| Crystal | Symmetry | Functional | States at the Fermi level [per eV per atom] |
|---|---|---|---|
| LaSnGe | Cmcm, No. 63 | r2SCAN | 0.46 |